[r²SCAN+D3(BJ)] Nb2RuCu (space group Cmmm): cell volume per atom = 15.1 A^3/atom
[MACE-MPA-0 (machine-learned potential)] W3Ir5 (space group Amm2): cell volume per atom = 14.8 A^3/atom
[r²SCAN+rVV10] Zn2Pb2SeS3 (space group Pm): cell volume per atom = 24.3 A^3/atom
[SevenNet-0+D3(BJ) (machine-learned potential)] In2Bi2Se5 (space group P-3m1): cell volume per atom = 26.7 A^3/atom